Calculated properties

Crystal & Space group & Functional & Result \\
\hline
Al2WO6 & P42/mnm & DFT-r2SCAN & crystal density 6.40 g cm⁻³; formation energy with respect to competing phases 13 meV/atom; E_coh per atom 6.43 eV per atom \\
ZnIn2SnN4 & Pmn21 & r2SCAN+rVV10 & crystal density 6.77 g cm⁻³; formation energy with respect to competing phases 6 meV/atom; E_coh per atom 3.83 eV per atom \\
NaRhRuO4 & Pnma & DFT-r2SCAN & crystal density 6.48 g cm⁻³; formation energy with respect to competing phases 22 meV/atom; E_coh per atom 4.72 eV per atom \\
CeZr2CN2 & C2/m & DFT-PBEsol & crystal density 7.57 g cm⁻³; formation energy with respect to competing phases 39 meV/atom; DOS at EF 0.40 per eV per atom \\